Q: What does DFT-r2SCAN give for orthorhombic Ti₄N₃ [Cmmm]?
A: The electron-phonon coupling constant λ is 0.461 and the electron MFP at 300 K is 4.343 nm.

Q: What does DFT-PBEsol give for CaSiPAs [I212121] (remark: doubtful)?
A: The electron effective mass is 0.48 m_e.

Task: estimate the PBEsol+DMFT result for MnO2 [Pnnm] (at 4.5 GPa).
Answer: calculated energy band gap 1.7 eV
Experiment gives MnO2 (β, P42/mnm) at ambient pressure a band gap of 0.26 eV.

Q: What does DFT-PBEsol give for V2AgCu [P4mm]?
A: The ρ0λ within the basal plane is 6.966 10⁻¹⁶ Ω m² and the ρλ along the c-axis is 11.86 10⁻¹⁶ Ω m².